Simulation summary

| formula | space group | case | method | remark | a_iso(²⁷Al) [MHz] | ²⁷Al anisotropic hyperfine constant b (A∥ = a + 2b) [MHz] |
|---|---|---|---|---|---|---|
| alpha-Al2O3 | #167 | aluminum vacancy defect next to an yttrium substitutional on aluminum, charge 0, spin 1/2, about C1 symmetry, nucleus: Al with 6 O at 1.82 to 2.00 Å, 1.87 Å from the atom with the most spin | DD-PBE0 on HSE06 geometries | a lower, rearranged state exists; the isotropic part lacks core polarization | -24.4 | 1.30 |